Simulation summary

| Formula | System | Method | Remark | Nuclear quadrupole coupling constant C_Q of ⁷¹Ga [MHz] | Electric field gradient asymmetry parameter |
|---|---|---|---|---|---|
| low-density non-crystalline InGaZnO4 (mass density 5.24 g/cm³) | Ga atom (neighbours O at 1.83, 1.84 and 1.85 Å; H at 1.52 Å; nearest metal Ga at 2.97 Å; 1.52 Å from the defect) at an O vacancy holding one H (charge -1; as H on metal; the missing O was bonded to 1 In, 2 Ga and 1 Zn; nearest metals Zn at 1.6 Å, In at 2.0 Å, Ga at 2.3 Å, In at 3.2 Å and Ga at 3.4 Å) | LAK on r²SCAN geometries | such values missed their lab check; a learned potential made the glass; it may ionize in a larger cell; metals trap two of the electrons, and in HSE06 such forms are almost never as stable as charge +1 | -21.5 | 0.56 |